With HSE, we obtain for the Ag 3d5/2 core level of BaAgSeF (P4/nmm) a core-level binding energy referenced to the VBM of 365.45 eV. With r²SCAN, we obtain for MgO4Te (P2_1/c, monoclinic) a mean on-site interatomic force constant (IFC) for Mg of 158 N/m, a mean on-site interatomic force constant (IFC) for Te of 736 N/m and a mean on-site interatomic force constant (IFC) for O of 255 N/m. Calculations on Ca3CuRhO6 (C2/c) with r²SCAN yield a ΔE_hull of 20 meV atom⁻¹, a cohesion energy of 5.14 eV/atom and a D_calc of 4.78 g/cc. Calculations on As2PtRb2 (Cmcm, orthorhombic) with r2SCAN + SOC (remark: The undoped crystal's own electrons and holes change the coefficient by 10 μV/K or more up to 10¹⁹ per cm³ at 600 K and up to 10²⁰ at 900 K, and the second set's often at heavier doping and lower temperature too. Those values, of which some even have their sign reversed, hang on the gap, and on giving electrons and holes the same relaxation time. r2SCAN usually makes a gap too narrow. HSE06 gives these bands a gap of 1.15 eV) yield an intrinsic electrical conductivity divided by the relaxation time at 300 K of 0.00016 ×10¹⁸ per Ω m s, an intrinsic electrical conductivity divided by the relaxation time at 600 K of 0.11 ×10¹⁸ per Ω m s and an intrinsic electrical conductivity divided by the relaxation time at 900 K of 1.0 ×10¹⁸ per Ω m s.